{"formula": "Hf6Ga2Al", "sg": "P-62m", "xc": "r2SCAN", "resistivity times mean free path along worst axis [×10⁻¹⁶ Ω m²]": 47.0}
{"formula": "Ni2Rh3Pt8", "sg": "P-1", "xc": "r2SCAN", "resistivity times mean free path along worst axis [×10⁻¹⁶ Ω m²]": 10.2, "spin polarisation of current [%]": -14}
{"formula": "Ba5Pd2Au", "sg": "I4/mcm", "xc": "r2SCAN", "resistivity times mean free path along worst axis [×10⁻¹⁶ Ω m²]": 59.6}
{"formula": "tetragonal Al2Cu2PdNiHf2", "sg": "No. 115", "xc": "r2SCAN", "resistivity times mean free path along worst axis [×10⁻¹⁶ Ω m²]": 17.3}
{"formula": "Fe2Co2NiIrAl2", "sg": "P-4m2", "xc": "r2SCAN", "resistivity times mean free path along worst axis [×10⁻¹⁶ Ω m²]": 15.9, "spin polarisation of current [%]": 91}
{"formula": "tetragonal ordered CuTe0.25Se0.5S0.25", "sg": "No. 82", "xc": "r2SCAN", "resistivity times mean free path along worst axis [×10⁻¹⁶ Ω m²]": 15.2}
{"formula": "orthorhombic Al2Au10Ba", "sg": "No. 69", "xc": "r2SCAN", "resistivity times mean free path along worst axis [×10⁻¹⁶ Ω m²]": 26.4}
{"formula": "Na3Cd2PtO6", "sg": "C2/m", "xc": "r2SCAN", "resistivity times mean free path along worst axis [×10⁻¹⁶ Ω m²]": 77.9, "spin polarisation of current [%]": -100}
{"formula": "Mg8AgAu2", "sg": "C2/m", "xc": "r2SCAN", "resistivity times mean free path along worst axis [×10⁻¹⁶ Ω m²]": 19.7}
{"formula": "monoclinic Ga2PtSc8", "sg": "No. 12", "xc": "r2SCAN", "resistivity times mean free path along worst axis [×10⁻¹⁶ Ω m²]": 40.4}
{"formula": "monoclinic Al3Ga2Zr", "sg": "No. 15", "xc": "r2SCAN", "resistivity times mean free path along worst axis [×10⁻¹⁶ Ω m²]": 23.4}
{"formula": "rhombohedral CoV3Ta2", "sg": "No. 166", "xc": "r2SCAN", "resistivity times mean free path along worst axis [×10⁻¹⁶ Ω m²]": 13.4, "spin polarisation of current [%]": -3}
{"formula": "tetragonal Ga4ZnCa5", "sg": "No. 123", "xc": "r2SCAN", "resistivity times mean free path along worst axis [×10⁻¹⁶ Ω m²]": 14.9}
{"formula": "CoPdSb4", "sg": "P2/m", "xc": "r2SCAN", "resistivity times mean free path along worst axis [×10⁻¹⁶ Ω m²]": 50.9}
{"formula": "TaRhPt", "sg": "Imm2", "xc": "r2SCAN", "resistivity times mean free path along worst axis [×10⁻¹⁶ Ω m²]": 15.5}
{"formula": "PdPt8In2", "sg": "Immm", "xc": "r2SCAN", "resistivity times mean free path along worst axis [×10⁻¹⁶ Ω m²]": 16.9}